Simulation summary

compound  symmetry  system  method  remark  result
K2GaInO4  P2/m  -  MACE-MPA-0 (machine-learned potential)  -  frequency of the lowest Γ-point optical mode (negative values denote imaginary frequencies) 90.00 cm⁻¹
VAs  I41md  -  r2SCAN  -  frequency of the lowest Γ-point optical mode (negative values denote imaginary frequencies) 159.5 cm⁻¹
V2TiSiC4  P3m1  +2.25% uniaxial deformation along [0001]  GFN1-xTB (tight binding)  -  frequency of the lowest Γ-point optical mode (negative values denote imaginary frequencies) 73.39 cm⁻¹
Rb3CuI2  Immm  +1.5% biaxial strain in the (001) plane, other dimensions held  SG4  -  frequency of the lowest Γ-point optical mode (negative values denote imaginary frequencies) 35.02 cm⁻¹
Mo2Cu  I4/mmm  -  PBEsol  -  frequency of the lowest Γ-point optical mode (negative values denote imaginary frequencies) 181.5 cm⁻¹; e-ph resistivity at 300 K (I ∥ ab) 53.76 μΩ·cm; c-axis electron-phonon resistivity at 300 K 44.71 μΩ·cm; λe-ph 0.958; electron mean free path (EMFP) at 300 K 2.133 nm
K4Cu4SeS3  Imm2  biaxially strained by +1.2% in the (010) plane  PBEsol  -  frequency of the lowest Γ-point optical mode (negative values denote imaginary frequencies) 57.95 cm⁻¹
Ti5MoCo4  P4/mmm  -1.5% biaxial strain in the (110) plane  PBEsol  -  frequency of the lowest Γ-point optical mode (negative values denote imaginary frequencies) 56.95 cm⁻¹
ordered InAs0.625Sb0.375  R3m  -  r2SCAN  metallic, and in good metals electrons carry most of the heat; the lattice part leaves out scattering by electrons, so may be too high  frequency of the lowest Γ-point optical mode (negative values denote imaginary frequencies) 20.51 cm⁻¹; average κL at 300 K 10.20 W/m-K; lattice thermal conductivity perpendicular to the c axis at 300 K 10.82 W/m-K; c-axis κ_lat at 300 K 8.958 W/m-K; isotropic average of the lattice thermal conductivity tensor at 300 K in the absence of isotopic disorder 10.23 W/m-K
HfTaV  Imma  -  HSE06  -  frequency of the lowest Γ-point optical mode (negative values denote imaginary frequencies) -115.8 cm⁻¹
Ti2Sn  P63/mmc  +3% biaxial strain parallel to (0001), zero out-of-plane strain  r2SCAN  -  frequency of the lowest Γ-point optical mode (negative values denote imaginary frequencies) 88.73 cm⁻¹
VB2  R-3m  on the lattice of CrB2  PBEsol  -  frequency of the lowest Γ-point optical mode (negative values denote imaginary frequencies) 325.5 cm⁻¹
Nb3Mo3Ge2Si  P-62m  -  SevenNet-0 (machine-learned potential)  -  frequency of the lowest Γ-point optical mode (negative values denote imaginary frequencies) 61.55 cm⁻¹
K3Cu3Sb2  R-3m  -  PBEsol  -  frequency of the lowest Γ-point optical mode (negative values denote imaginary frequencies) -26.52 cm⁻¹
Y2SiSe  I41/amd  -  MACE-MPA-0 (machine-learned potential)  -  frequency of the lowest Γ-point optical mode (negative values denote imaginary frequencies) 83.03 cm⁻¹
Rb5InC2O6F2  Pm  -  r2SCAN  -  frequency of the lowest Γ-point optical mode (negative values denote imaginary frequencies) -89.84 cm⁻¹; direction-averaged optical dielectric constant 2.582; directionally averaged long-wavelength refractive index 1.607
AgCo4Sn  F-43m  -  r2SCAN  doubtful  frequency of the lowest Γ-point optical mode (negative values denote imaginary frequencies) -208.3 cm⁻¹